Computed values

trigonal In2AlAs3 (P3m1), on the lattice of In2AlSb3 / GGA-PBEsol (remark: doubtful) / Hill shear modulus: 21.01 GPa / Young's modulus E in the Hill approximation: 45.22 GPa / single-crystal elastic constant C11: 45.53 GPa / single-crystal elastic constant C12: 7.12 GPa / single-crystal elastic constant C13: -0.10 GPa / single-crystal elastic constant C33: 55.11 GPa
orthorhombic Al2SiO5 (Pnnm), -1.5% biaxial strain in the (001) plane / rigid-ion Morse (force field) / E(ε) − E(0): 3.794 meV per atom / average in-plane stress (σ_xx + σ_yy)/2 (tensile > 0): -3.908 GPa
trigonal PbBrI (P3m1) / LDA / volume: 36 Å^3/atom
monoclinic MgCo3O4 (P2/m), -3.6% uniaxial strain along [010], other dimensions held / PET-OMat-S (machine-learned potential) (remark: doubtful) / E(ε) − E(0): 11.41 meV per atom / uniaxial stress (tension positive): -10.77 GPa
trigonal PdNiGe (P3m1), -1.6% biaxial strain in the (0001) plane / GGA-PBEsol (remark: doubtful: it relaxed to a cell whose proportions differ from the given one's by over 8%) / calculated band gap E_g: 0.0 eV
tetragonal Ag2InGaS4 (I-4), at 1 GPa / GGA-PBE / volume: 23 Å^3/atom
NiAs-type PtSn, +2% uniaxial strain along [1-100] / PW91 / calculated band gap E_g: 0.0 eV [experiment: unstrained PtSn (B8_1, P63/mmc): band gap = 0 eV (a metal, no gap)]
tetragonal LiAg3Cl2Br2 (P4mm) / GGA-PBE / lattice parameter a: 4.021 angstrom / lattice constant c: 11.36 angstrom / volumetric mass density: 5.077 g/cc / ⟨d_NN⟩: 2.694 angstrom / minimum first-shell distance around Cl: 2.453 angstrom / longest Cl bond length in the first coordination shell: 2.846 angstrom
K5CuSb2 (R-3m) / GGA-PBEsol (remark: doubtful) / average ε_∞: 6.748 / zero-frequency electronic refractive index (directional average): 2.598
tetragonal BaPbTiO4 (I4mm) / GGA-PBEsol / calculated minimum direct band gap: 2.022 eV
SrZrGaSb (Amm2), -1% uniaxial strain along [100] / GGA-PBE / volume: 28 Å^3/atom
orthorhombic Fe3CoPd3Ni5 (Pmm2) / GGA-PBE / density of states within about 0.4 eV of the Fermi energy: 0.838 states/eV per atom / spin polarization around the Fermi energy: -62.51 % / largest on-site spin moment: 3.086 Bohr magnetons
trigonal In2Ga2SSe3 (P3m1), -1.2% biaxial strain in the (0001) plane / PBE+D3(BJ) / volume: 26 Å^3/atom
YScAl2O6 (I-42m) / MACE-MPA-0 (machine-learned potential) / E_f: -3.3 eV per atom
tetragonal LuNi2F8 (I-42m) / PBE+U / volume: 12 Å^3/atom
hexagonal Mg2PtHg (P63/mmc) / LDA / density of states within about 0.2 eV of the Fermi energy: 0.435 states/eV per atom
orthorhombic TiTaRuCo (Pmmm) / GGA-PBEsol / net magnetization: 0.4 μB/atom
monoclinic YNbO4 (P21), +1.5% uniaxial strain along [001] / GGA-PBEsol / electron band mass: 1.71 m_0
orthorhombic Pd3Zn3Al2 (Pmm2), at 12 GPa / GGA-PBE / total DOS at the Fermi energy: 0.276 states/eV per atom
tetragonal Mn6SnGe (P4/mmm) / SevenNet-l3i5 (machine-learned potential) (remark: not the ground state) / lowest ω_opt(Γ) (< 0 if imaginary): 110.9 cm⁻¹
trigonal HfZrSe2Te2 (P-3m1) / rSCAN / density of states within about 0.2 eV of the Fermi energy: 0.211 states/eV per atom
rhombohedral LiNbS3 (R-3c) / GGA-PBEsol / volumetric mass density: 3.408 g/cc / ⟨d_NN⟩: 2.415 angstrom / lattice parameter a: 6.402 angstrom / lattice constant c: 16.15 angstrom / mean bond length between the S site and its 3 nearest neighbours: 2.417 angstrom
orthorhombic ScInN2 (Pna21) / GLLB-SC (remark: doubtful) / harmonic average of the effective mass of holes over crystal directions: 3.425 m_0
trigonal Nb2W2S7Se (P3m1) / MS2 / calculated band gap E_g: 0.0 eV